DFT results

wurtzite AlN (P63mc), vacancy of N next to interstitial H, charge -1, C1 but nearly Cs symmetry / PBEsol at r²SCAN's lattice / mean distance from H to 2 Al neighbours (for the defect's H): 1.650 Å